Computed values

Within r²SCAN, Pd5Pt6Zn (No. 71) is found to have a maximum ρλ over the transport axes of 9.09 ×10⁻¹⁶ Ω m².

Nb2RhZn (P4/mmm) was studied in r²SCAN, where its maximum ρλ over the transport axes equals 10.7 ×10⁻¹⁶ Ω m².